DFT results

AgAu₃Zn₈ intermetallic (Fmmm, orthorhombic)
functional: r²SCAN
unscreened plasma energy of free electrons: 7.84 eV
least unscreened plasma energy over polarisations: 6.90 eV
lowest plasmon: 8.05 eV
plasmonic quality −ε1/ε2 at 633 nm: 1.3
sunlight absorbed by an opaque piece: 20 %
daylight through a 10 nm film: 28 %

Ta5CuS (F-43m)
functional: r²SCAN
unscreened plasma energy of free electrons: 1.50 eV
lowest plasmon: 21.47 eV
sunlight absorbed by an opaque piece: 45 %
daylight through a 10 nm film: 21 %
mean interband ε2 from 800 to 2500 nm: 39

SrInGa₂ intermetallic (Pnma, orthorhombic)
functional: r²SCAN
unscreened plasma energy of free electrons: 3.21 eV
least unscreened plasma energy over polarisations: 2.20 eV
lowest plasmon: 11.92 eV
sunlight absorbed by an opaque piece: 43 %
daylight through a 10 nm film: 17 %
width of hyperbolic range: 0.00 eV

Hf3TiIr12 (P4/mmm)
functional: r²SCAN
unscreened plasma energy of free electrons: 5.55 eV
least unscreened plasma energy over polarisations: 5.10 eV
lowest plasmon: 14.01 eV
sunlight absorbed by an opaque piece: 40 %
daylight through a 10 nm film: 18 %
width of hyperbolic range: 0.00 eV

EuHg₃ intermetallic (P6₃/mmc, hexagonal)
functional: r²SCAN
unscreened plasma energy of free electrons: 4.45 eV
least unscreened plasma energy over polarisations: 4.27 eV
lowest plasmon: 6.69 eV
plasmonic quality −ε1/ε2 at 633 nm: 0.54
sunlight absorbed by an opaque piece: 31 %
daylight through a 10 nm film: 32 %

TiCoIrPt (Pmmm)
functional: r²SCAN
unscreened plasma energy of free electrons: 4.36 eV
least unscreened plasma energy over polarisations: 3.35 eV
lowest plasmon: 12.48 eV
sunlight absorbed by an opaque piece: 39 %
daylight through a 10 nm film: 10 %
width of hyperbolic range: 0.00 eV

VRh₂Zn intermetallic (Fm-3m, cubic)
functional: r²SCAN
unscreened plasma energy of free electrons: 2.62 eV
lowest plasmon: 12.85 eV
sunlight absorbed by an opaque piece: 42 %
daylight through a 10 nm film: 15 %
mean interband ε2 from 800 to 2500 nm: 38

NbRhIrGa (I-4m2)
functional: r²SCAN
unscreened plasma energy of free electrons: 2.96 eV
least unscreened plasma energy over polarisations: 2.11 eV
lowest plasmon: 14.70 eV
sunlight absorbed by an opaque piece: 45 %
daylight through a 10 nm film: 16 %
width of hyperbolic range: 0.00 eV

TiFeZn (I4mm)
functional: r²SCAN
unscreened plasma energy of free electrons: 3.84 eV
least unscreened plasma energy over polarisations: 2.21 eV
lowest plasmon: 15.00 eV
sunlight absorbed by an opaque piece: 47 %
daylight through a 10 nm film: 22 %
width of hyperbolic range: 0.13 eV

YPd₄Ag intermetallic (F-43m, cubic)
functional: r²SCAN
unscreened plasma energy of free electrons: 4.42 eV
lowest plasmon: 8.77 eV
plasmonic quality −ε1/ε2 at 633 nm: 0.18
sunlight absorbed by an opaque piece: 37 %
daylight through a 10 nm film: 23 %
mean interband ε2 from 800 to 2500 nm: 39

CaZnBi2 (I4/mmm)
functional: r2SCAN+rVV10
unscreened plasma energy of free electrons: 4.36 eV
least unscreened plasma energy over polarisations: 1.12 eV
lowest plasmon: 13.56 eV
sunlight absorbed by an opaque piece: 45 %
daylight through a 10 nm film: 23 %
width of hyperbolic range: 1.05 eV

Sr₂Cu₄InGa₃ intermetallic (P-4m2, tetragonal)
functional: r²SCAN
unscreened plasma energy of free electrons: 5.20 eV
least unscreened plasma energy over polarisations: 3.67 eV
lowest plasmon: 12.12 eV
plasmonic quality −ε1/ε2 at 633 nm: 0.98
sunlight absorbed by an opaque piece: 29 %
daylight through a 10 nm film: 33 %

LaYRhGa intermetallic (Amm2, orthorhombic)
functional: r²SCAN
unscreened plasma energy of free electrons: 3.49 eV
least unscreened plasma energy over polarisations: 2.78 eV
lowest plasmon: 12.06 eV
sunlight absorbed by an opaque piece: 45 %
daylight through a 10 nm film: 27 %
width of hyperbolic range: 0.00 eV

MgTiCo2 (Fm-3m)
functional: r²SCAN
unscreened plasma energy of free electrons: 3.19 eV
lowest plasmon: 15.20 eV
sunlight absorbed by an opaque piece: 44 %
daylight through a 10 nm film: 19 %
mean interband ε2 from 800 to 2500 nm: 33

Sr₂Cu₆Ge₂P₃ (I4/mmm, tetragonal)
functional: r²SCAN
unscreened plasma energy of free electrons: 4.04 eV
least unscreened plasma energy over polarisations: 2.55 eV
lowest plasmon: 15.52 eV
sunlight absorbed by an opaque piece: 51 %
daylight through a 10 nm film: 37 %
width of hyperbolic range: 0.00 eV

ZrPd2In2 (Pmmn)
functional: r²SCAN
unscreened plasma energy of free electrons: 3.84 eV
least unscreened plasma energy over polarisations: 2.01 eV
lowest plasmon: 12.13 eV
plasmonic quality −ε1/ε2 at 633 nm: 0.19
sunlight absorbed by an opaque piece: 44 %
daylight through a 10 nm film: 27 %

YZn₃Ga₂ intermetallic (C2/m, monoclinic)
functional: r²SCAN
unscreened plasma energy of free electrons: 4.20 eV
least unscreened plasma energy over polarisations: 3.76 eV
lowest plasmon: 13.57 eV
sunlight absorbed by an opaque piece: 40 %
daylight through a 10 nm film: 16 %
width of hyperbolic range: 0.00 eV

BaPd₂InGa intermetallic (P4/nmm, tetragonal)
functional: r²SCAN
unscreened plasma energy of free electrons: 4.06 eV
least unscreened plasma energy over polarisations: 2.78 eV
lowest plasmon: 10.36 eV
plasmonic quality −ε1/ε2 at 633 nm: 0.86
sunlight absorbed by an opaque piece: 34 %
daylight through a 10 nm film: 41 %

Ni₂CuAl₂ intermetallic (C2/c, monoclinic)
functional: r²SCAN
unscreened plasma energy of free electrons: 4.37 eV
least unscreened plasma energy over polarisations: 3.70 eV
lowest plasmon: 17.62 eV
plasmonic quality −ε1/ε2 at 633 nm: 0.40
sunlight absorbed by an opaque piece: 39 %
daylight through a 10 nm film: 35 %

ScRu₂GaC (scandium ruthenium gallium carbide) (Cmcm, orthorhombic)
functional: r²SCAN
unscreened plasma energy of free electrons: 3.55 eV
least unscreened plasma energy over polarisations: 3.35 eV
lowest plasmon: 19.66 eV
sunlight absorbed by an opaque piece: 45 %
daylight through a 10 nm film: 20 %
width of hyperbolic range: 0.00 eV

LaNi4P2 (P42/mnm)
functional: r²SCAN
unscreened plasma energy of free electrons: 2.69 eV
least unscreened plasma energy over polarisations: 2.51 eV
lowest plasmon: 16.04 eV
plasmonic quality −ε1/ε2 at 633 nm: 0.01
sunlight absorbed by an opaque piece: 46 %
daylight through a 10 nm film: 33 %

LaRh₂In₅ intermetallic (Immm, orthorhombic)
functional: r²SCAN
unscreened plasma energy of free electrons: 4.26 eV
least unscreened plasma energy over polarisations: 3.54 eV
lowest plasmon: 12.07 eV
plasmonic quality −ε1/ε2 at 633 nm: 0.22
sunlight absorbed by an opaque piece: 41 %
daylight through a 10 nm film: 29 %

Y₃PdIn₃Ge₂ (yttrium palladium indium germanide) (P-62m, hexagonal)
functional: r²SCAN
unscreened plasma energy of free electrons: 3.25 eV
least unscreened plasma energy over polarisations: 2.98 eV
lowest plasmon: 13.53 eV
sunlight absorbed by an opaque piece: 47 %
daylight through a 10 nm film: 21 %
width of hyperbolic range: 0.00 eV

Pd₄Cu₃Sb (palladium copper antimonide) (Pmma, orthorhombic)
functional: r²SCAN
unscreened plasma energy of free electrons: 4.56 eV
least unscreened plasma energy over polarisations: 4.38 eV
plasmonic quality −ε1/ε2 at 633 nm: 0.43
sunlight absorbed by an opaque piece: 37 %
daylight through a 10 nm film: 29 %
width of hyperbolic range: 0.00 eV